Computed values

the antimony impurity occupying silicon site 1 in plane 2, surrounded by 4 Si, at an amorphous Ti0.62Si0.38 contact on silicon (sample 2) was studied in a tunnelling model on r2SCAN (VASP, relaxed), where its log₁₀ of the contact resistance-area product in Ω·cm² equals -9.27.
Within a tunnelling model on HSE06 + SOC, the Ge-site Ga impurity in the amorphous overlayer of the Ti0.50(Si,Ge)0.50/Si0.5Ge0.5 contact (wide sample #4, site #15, neighbors Ti ×5, Ge ×2, Si ×2) is found to have a log₁₀ of the contact resistance-area product in Ω·cm² of -8.79.